Computed values

formula & symmetry & theory & remark & result \\
\hline
ordered Zn0.25Cd0.25Hg0.5S & I-4 & HSE06 & - & maximum zone-centre vibrational frequency of the computational cell 297.6 cm-1; ΔH_mix relative to CdHgS2 (I-42d) and ZnHgS2 (I-42d) 2.755 meV per atom \\
AlGa3As2Sb2 & C2 & HSE06 & - & maximum zone-centre vibrational frequency of the computational cell 349.0 cm-1; ΔH_mix relative to Al2AsSb (I-42d) and Ga2AsSb (I-42d) 2.470 meV per atom \\
lanthanum scandium sulfide LaScS2 & P4/mmm & SevenNet-0 (machine-learned potential) & - & maximum zone-centre vibrational frequency of the computational cell 282.7 cm-1; ΔH_mix relative to ScS (Fm-3m) and LaS (Fm-3m) 120.3 meV per atom \\
sodium europium bismuth sulfide Na3EuBi2S6 & C2/m & r2SCAN & doubtful: the cells may be in different spin or electronic states, so their differences needn't come from the stated change & maximum zone-centre vibrational frequency of the computational cell 249.1 cm-1 \\